Simulation summary

With r2SCAN, we obtain for Ru self-diffusion along the coincidence interface of Ru(0001) with N-terminated wurtzite AlN(000-1) (matched at 4:3 surface cells, rotated by 30°, AlN strained by 0.5% and 0.5%) (remark: this method missed its lab check; an idealized interface) a formation energy of the Ru vacancy of 1.01 eV and a formation energy of the Ru self-interstitial of 5.24 eV.

Calculations on Ru self-diffusion along the coincidence interface of Ru(0001) with N-terminated WC-type TaN(0001) (16:13 supercell match, relative rotation 13.9°, with the strain (2.2% and 2.2%) applied to TaN) with r2SCAN (remark: this method missed its lab check; an idealized interface) yield a formation energy of the Ru vacancy of 0.53 eV and a formation energy of the Ru self-interstitial of 5.04 eV.

Calculations on Ru self-diffusion along the coincidence interface of Ru(0001) with Si-terminated 3C-SiC(111) (4:3 supercell match, relative rotation 30°, with the strain (1.4% and 1.4%) applied to SiC) with RPBE (remark: the same calculation in r2SCAN missed its lab check; an idealized interface) yield a formation energy of the Ru vacancy of 1.86 eV and a formation energy of the Ru self-interstitial of 2.93 eV.

Calculations on Ru self-diffusion along the (11-24)[1-100] symmetric tilt grain boundary in hcp Ru with r2SCAN (remark: this method missed its lab check) yield a formation energy of the Ru vacancy of 1.55 eV and a formation energy of the Ru self-interstitial of 1.38 eV.